cubic Ni₃Si (Pm-3m), phosphorus interstitial, p(PH₃) = p(H₂) = 1 bar, assuming no compound formation
functional: r²SCAN
remark: not checked against measurements; the small cell strains the interstitial, raising its energy
base-10 logarithm of the solid solubility of phosphorus at 100 °C in atoms per matrix atom: -38.1
base-10 logarithm of the solid solubility of phosphorus at 400 °C in atoms per matrix atom: -20.6
base-10 logarithm of the solid solubility of phosphorus at 800 °C in atoms per matrix atom: -12.3

TiC (Fm-3m), interstitial P, P takes a site of C and pushes that atom out, under 1 bar each of PH3 and H2, if no compound forms
functional: r²SCAN
remark: not checked against measurements; the lowest interstitial has a host atom off its site, which may take a high barrier to reach; in the undisturbed crystal it would dissolve less, bind to vacancies more strongly and perhaps move faster
base-10 logarithm of the solid solubility of phosphorus at 100 °C in atoms per matrix atom: -54.6
base-10 logarithm of the solid solubility of phosphorus at 400 °C in atoms per matrix atom: -29.6
base-10 logarithm of the solid solubility of phosphorus at 800 °C in atoms per matrix atom: -17.9

orthorhombic RhSi (Pnma), phosphorus interstitial, P_Si plus the kicked-out Si atom, p_P2 = 1 bar, competing compounds not considered
functional: r2SCAN+rVV10 on rescaled r2SCAN geometries
remark: not checked against measurements; the lowest interstitial has a host atom off its site, which may take a high barrier to reach; in the undisturbed crystal it would dissolve less, bind to vacancies more strongly and perhaps move faster
base-10 logarithm of the solid solubility of phosphorus at 100 °C in atoms per matrix atom: -23.9
base-10 logarithm of the solid solubility of phosphorus at 400 °C in atoms per matrix atom: -15.2
base-10 logarithm of the solid solubility of phosphorus at 800 °C in atoms per matrix atom: -11.1

cubic OsAl (Pm-3m), phosphorus interstitial, 1 bar P2 atmosphere, in the absence of compound formation
functional: RPBE on rescaled r2SCAN geometries
remark: not checked against measurements
base-10 logarithm of the solid solubility of phosphorus at 100 °C in atoms per matrix atom: -43.7
base-10 logarithm of the solid solubility of phosphorus at 400 °C in atoms per matrix atom: -26.5
base-10 logarithm of the solid solubility of phosphorus at 800 °C in atoms per matrix atom: -18.4

orthorhombic ZrSi₂ (Cmcm), phosphorus interstitial, P_Si plus the kicked-out Si atom, p_P2 = 1 bar, competing compounds not considered
functional: PBEsol on rescaled r2SCAN geometries
remark: not checked against measurements
base-10 logarithm of the solid solubility of phosphorus at 100 °C in atoms per matrix atom: -28.5
base-10 logarithm of the solid solubility of phosphorus at 400 °C in atoms per matrix atom: -17.8
base-10 logarithm of the solid solubility of phosphorus at 800 °C in atoms per matrix atom: -12.7